DFT results

With HSE06, we obtain for the Ca-H pair (Ca_Hf–Hᵢ) in monoclinic hafnia in P2₁/c (charge 0, spin 1/2, about C1 symmetry, nucleus: Hf with 7 O at 2.05 to 2.28 Å, 2.12 Å from the atom with the most spin) (remark: this charge is never the stable one; the isotropic part lacks core polarization) a ¹⁷⁷Hf HFC principal value Aii (lowest in magnitude) of -15.3 MHz, a ¹⁷⁷Hf principal hyperfine coupling constant (middle by magnitude) of -16.0 MHz and a largest-magnitude principal value of the ¹⁷⁷Hf hyperfine tensor of -17.6 MHz.